Computed values

At the HSEsol level, GaAl4PAs4 (R3m) (+2% biaxial strain in the (0001) plane, other dimensions held) shows a calculated smallest direct gap of 1.739 eV.

At the HSE06@PBE level, a sheet of SnS (tin monosulfide) shows a calculated smallest direct gap of 1.905 eV.

According to DFT (r2SCAN), AlBNAs (R3m) has a calculated smallest direct gap of 1.052 eV.

At the DFT (LDA) level, Ba2TiSnO6 (P4/mmm) (+0.5% biaxial strain in the (001) plane) shows a calculated smallest direct gap of 1.594 eV.

According to DFT (PBEsol), Al2GaYN4 (Cm) has a calculated smallest direct gap of 2.658 eV.

At the rev-vdW-DF2 level, SiBr4 (P21/c) shows a calculated smallest direct gap of 3.859 eV.

According to DFT (PBE), ScLiAg2Cl6 (Fm-3m) (at p = 6 GPa) has a calculated smallest direct gap of 1.728 eV.

According to hybrid DFT (HSE06), a sheet of AlInO3 has a calculated smallest direct gap of 2.847 eV.